First-principles data

formula	symmetry	system	functional	lattice constant a [angstrom]	c-axis lattice parameter [angstrom]	average nearest-neighbor distance at the doped site [angstrom]	relative change in volume per atom [%]
RaCrS2	P4/nmm	As substituting for S (6-fold site), 1 in 16	PBEsol	4.604	9.125	2.380	0.601